First-principles data

Formula & Space group & Theory & Result \\
\hline
V$_2$GaC MAX phase & - & r²SCAN & abs. cross section per particle volume (small sphere in water, 400–700 nm) 11 μm²/μm³; abs. cross section per particle volume (small sphere in water, 700–1350 nm) 5.9 μm²/μm³ \\
Zr3Ti3Ge2Si & P-62m & r²SCAN & interband contribution to ε$_2$ at 3 eV 17; interband contribution to ε$_2$ at 5 eV 8.9 \\
LiAc(CN2)2 & P21/m & r²SCAN & cell volume per atom 13.6 A^3/atom \\
TlRhBr6 & C2/m & r²SCAN+rVV10 & cell volume per atom 33.1 A^3/atom \\
K$_2$UTcO$_6$ & Fm$\bar{3}$m & HSE06 & calculated bandgap 1.85 eV \\
Ag$_2$AuSb & P4/mmm & r²SCAN & Sb 5p orbital occupancy per atom 3.7; centre of gravity of the occupied Sb 5p states with respect to the Fermi energy -3.74 eV \\
V2Pd5Pt5 & C2/m & r²SCAN & g(E$_F$) 1.00 per eV per atom \\
WRuRhIr & Pmmm & r²SCAN & abs. cross section per particle volume (small sphere in water, 400–700 nm) 6.5 μm²/μm³; abs. cross section per particle volume (small sphere in water, 700–1350 nm) 2.2 μm²/μm³ \\
MgP & P4$_2$/mnm & HSE06 & calculated bandgap 1.34 eV \\
Zr$_8$O$_2$N$_3$ & C2/m & r²SCAN & G 109 GPa; Young's modulus 273 GPa; Poisson coefficient 0.26; theoretical density 6.92 g cm⁻³; bulk modulus B 186 GPa; A^U 0.09 \\
Sc$_4$AgZn$_2$Ga & R$\bar{3}$m & r²SCAN & C11 162 GPa; C12 53.6 GPa; C13 39.0 GPa; C33 175 GPa; C44 39.6 GPa; C14 -21.3 GPa \\
C$_{11}$H$_7$ClN$_4$O & P$\bar{1}$ & r²SCAN+rVV10 & heat of formation -0.01 eV atom⁻¹ \\
ScMg$_{16}$Al$_{12}$ & I$\bar{4}$3m & r²SCAN & ⟨V$_{Bader}$⟩(Sc) 13.3 Å3; ⟨V$_{Bader}$⟩(Mg) 8.2 Å3; ⟨V$_{Bader}$⟩(Al) 35.2 Å3 \\
Mg4Bi & I4/m & r²SCAN & magnesium electric field gradient (V$_{zz}$) -0.59 ×10²¹ V/m²; η$_Q$(Mg) 0.96; absolute value of eQV_zz/h at the magnesium nucleus 2.85 MHz; highest nuclear quadrupole resonance frequency of magnesium 0.759 MHz; bismuth electric field gradient (V$_{zz}$) -15.0 ×10²¹ V/m²; η$_Q$(Bi) 0.00 \\
BaH$_4$I$_2$O$_{10}$·2H$_2$O & C2/c & r²SCAN & barium electric field gradient (V$_{zz}$) 5.21 ×10²¹ V/m²; η$_Q$(Ba) 0.28; absolute value of eQV_zz/h at the barium nucleus 29.7 MHz; highest nuclear quadrupole resonance frequency of barium 15.1 MHz; iodine electric field gradient (V$_{zz}$) -12.7 ×10²¹ V/m²; η$_Q$(I) 0.62 \\
NbRuTe$_2$ & P2$_1$/c & r²SCAN+rVV10 & cell volume per atom 23.9 A^3/atom \\